DFT results

compound & symmetry & theory & remark & mixing energy relative to MgAgInSe3 and MgAgInS3 in the Cm structure [meV per atom] \\
\hline
AgInMgSSe2 & Cm & HSE06 & doubtful: it includes the strain energy of another functional's geometry & 12.4 \\